DFT results

Compound & Space group & System & Functional & Result \\
\hline
tetragonal ordered BaSe0.5Te0.5(110) surface & No. 123 & slab thickness = 13.5 Å & PBEsol & surface energy 0.28 J/m2 \\
trigonal TiSi2C3 & No. 156 & - & PBEsol+DMFT & largest lasting moment of a d shell in the paramagnet 0.031 μB; largest instantaneous moment of a d shell 1.464 μB \\
cubic RhKRb2F6(110) surface & No. 225 & slab thickness = 12.6 Å & vdW-DF3-opt1 & computed smallest direct gap 1.855 eV \\
hexagonal chromium disilicide & - & substitutional Er impurity at the Cr site (Er_Cr), 1/9 substitution & v2-sregTM & computed gap between filled and empty levels 0.000 eV \\
orthorhombic calcium metaplumbate(100) surface & - & slab thickness = 5.9 Å & r2SCAN & electron affinity 4.61 eV \\
trigonal AlCo2Si2 & No. 164 & substitutional Fe impurity at the Co site (Fe_Co), 1/18 substitution & r2SCAN & lattice constant a 3.894 Å; lattice constant c 4.587 Å; mean distance from the doped site to its 11 nearest neighbours 2.444 Å; change in volume per atom 0.085 % \\
KNaLi2S2 & P4mm & neutral Li vacancy, 24-atom cell & TASK & net spin moment of the cell 1.002 μB; largest spin moment on one atom 0.182 μB \\
Co4NiIn5 & P4/mmm & (110) surface, 8.7 Å film & PBEsol & surface energy 1.29 J/m2 \\